First-principles data

rhombohedral CaIn2O6Sn (R3) by optB88-vdW -> computed E_gap 1.87 eV
ScGa2AlN4 (P3m1), -4.5% biaxial strain in the (0001) plane by OFR2 -> computed E_gap 2.36 eV
tetragonal ordered Sn0.75Ge0.25O2 (P-4m2), P = 10 GPa by HSE06 hybrid DFT -> computed E_gap 3.32 eV
monoclinic CaClI (C2/m), +1.5% uniaxial deformation along [001] by MGGAC -> computed E_gap 5.23 eV
tetragonal Cu2GaS4Sc (I-42m) by N12-SX -> computed E_gap 2.18 eV
Ti2Ni2InBi (I-42d) by evGW0@r²SCAN -> computed E_gap 0.77 eV
monoclinic NaO4TaTl2 (Cm) by TPSSh -> computed E_gap 3.61 eV
tetragonal Au4In2La5Y (I4mm) by r²SCAN+SOC -> computed E_gap 0.00 eV
WSTe (P3m1) by HISS -> computed E_gap 0.00 eV
orthorhombic ordered KCuSe0.25S0.75 (Imm2), -1.2% biaxial strain parallel to (010) by DFT (PBEsol) -> computed E_gap 0.34 eV
rhombohedral Ag2F6Te (R-3) by DFT-LDA (remark: doubtful: it relaxed to a cell whose proportions differ from the given one's by over 8%) -> computed E_gap 1.88 eV
cubic BC4LiN4 (P-43m) by r²SCAN+D3(BJ)-ATM -> computed E_gap 6.86 eV
monoclinic Cd3PbSSe2Te (Cm), using the PbZn3TeSSe2 cell parameters by DFT (PBEsol) (remark: doubtful: a control may not isolate what it is meant to, or may not be quite as described) -> computed E_gap 1.22 eV
cubic CRh3Sm (Pm-3m) by DFT (PBEsol) -> computed E_gap 0.00 eV
rhombohedral CsI6LaTl2 (R3), using the RbLaTl2I6 cell parameters by revM06 (remark: doubtful: it relaxed to a cell whose proportions differ from the given one's by over 8%) -> computed E_gap 5.46 eV
L10 PtV, -1% biaxial strain parallel to (001) by LAK -> computed E_gap 0.00 eV
tetragonal AlN (P4_2/mnm), +3% uniaxial deformation along [110] by HSE06 hybrid DFT -> computed E_gap 5.07 eV [experiment: unstrained AlN (phase not stated): band gap = 6.2 eV (298 K, second group's measurement, ±0.1 eV, optical absorption)]
zinc-blende BeS (F-43m) by Hartree-Fock -> computed E_gap 10.47 eV [experiment: band gap = 5.5 eV]
hexagonal Br2GdH (P6_3/mmc) by HSE06+D3(BJ) -> computed E_gap 4.16 eV
trigonal AlIn2P3 (P-3m1), -3% biaxial strain parallel to (0001) by HSE06 hybrid DFT -> computed E_gap 0.00 eV
triclinic In2S2Se2Zn (P1) by HSE06 hybrid DFT -> computed E_gap 2.17 eV
CuAu-type MnRh by HSE06 hybrid DFT -> computed E_gap 0.00 eV
rhombohedral Mo6Ta (R-3m) by HSE12s -> computed E_gap 0.00 eV
orthorhombic GeO4Zn2 (Cmmm), using the Zn2SnO4 cell parameters by HSE06 hybrid DFT -> computed E_gap 2.24 eV [experiment: unstrained GeO4Zn2 (willemite, R-3): band gap = 4.6 eV]